{"compound": "gallium zinc oxide (amorphous, 5 Ga per 1 Zn)", "system": "Ga atom (bonded to 4 O; 3.90 Å from the defect) at an O vacancy holding one H (charge -1; as H on metal; the missing O was bonded to 3 Ga; nearest metals Ga at 1.5 Å, Ga at 1.5 Å, Ga at 1.8 Å, Ga at 3.3 Å and Ga at 3.5 Å)", "method": "HSE06 on r2SCAN geometries", "remark": "such values missed their lab check; a learned potential made the glass; metals trap two of the electrons", "⁷¹Ga quadrupolar coupling constant C_Q [MHz]": -13.4}
{"compound": "indium gallium oxide (amorphous, 1 In per 1 Ga)", "system": "Ga atom (bonded to 5 O; 3.17 Å from the defect) at interstitial H (charge -1; as H on metal; nearest metals Ga at 1.5 Å, In at 2.3 Å, Ga at 3.2 Å, In at 3.3 Å and Ga at 3.3 Å)", "method": "DFT (r2SCAN)", "remark": "such values missed their lab check; a learned potential made the glass; usually not the lowest form at this charge", "⁷¹Ga quadrupolar coupling constant C_Q [MHz]": -19.1, "EFG tensor asymmetry": 0.24}
{"compound": "indium gallium oxide (amorphous, 3 In per 1 Ga)", "system": "Ga atom (bonded to 4 O at 1.84 to 1.88 Å), no defects, quench #6", "method": "DFT (r2SCAN)", "remark": "such values missed their lab check; a learned potential made the glass", "⁷¹Ga quadrupolar coupling constant C_Q [MHz]": -13.9, "EFG tensor asymmetry": 0.52}
{"compound": "amorphous indium gallium zinc oxide with an atomic ratio of In:Ga:Zn = 1:2:1", "system": "Ga atom (bonded to 5 O; 3.63 Å from the defect) at an O vacancy (charge 0; the missing O was bonded to 1 In and 2 Zn; nearest metals Zn at 1.6 Å, In at 1.6 Å, Zn at 1.9 Å, Ga at 3.4 Å and Ga at 3.6 Å)", "method": "LAK on r2SCAN geometries", "remark": "such values missed their lab check; a learned potential made the glass", "⁷¹Ga quadrupolar coupling constant C_Q [MHz]": 14.5}